First-principles data

Task: estimate the r²SCAN on r²SCAN+rVV10 geometries result for one H2 molecule in amorphous phase of SiO₂ (one amorphous cell, at its Si9O9 ring bottleneck, nearest atom 2.25 Å from the center in the gas-free matrix, minimum penetrant–matrix distance H–O 2.18 Å) (remark: not checked against measurements; a learned potential made the glass).
Answer: energy barrier for permeation from the gas phase to the highest saddle point on the most favourable path through the glass 0.40 eV and energy barrier for diffusion along the easiest path through the glass (highest point minus lowest-energy site) 0.44 eV

Q: What does rev-vdW-DF2 on r²SCAN+rVV10 geometries give for one He atom in Si₂₇C₁₈O₄₅H₅₄ supercell representing low-k OSG (SiCOH) with 2 terminal methyls per 3 Si (at the migration bottleneck of one glass model, centred 1.77 Å from the nearest atom before gas insertion, tightest contact 2.18 Å from guest He to host H) (remark: not checked against measurements; the glass is a bond-switching model)?
A: The energy barrier for permeation from the gas phase to the highest saddle point on the most favourable path through the glass is 0.11 eV and the energy barrier for diffusion along the easiest path through the glass (highest point minus lowest-energy site) is 0.16 eV.

Task: estimate the rev-vdW-DF2 on r²SCAN+rVV10 geometries result for one Kr atom in non-crystalline silicon oxycarbide containing 9 atom % C but no H (simulation cell Si₄₂C₁₀O₆₄) (remark: not checked against measurements; the glass is a bond-switching model).
Answer: energy barrier for permeation from the gas phase to the highest saddle point on the most favourable path through the glass, median across 5 simulation cells 1.50 eV and median diffusion barrier over 5 cells (highest point on the lowest-barrier path through the glass, relative to the lowest-energy site) 1.84 eV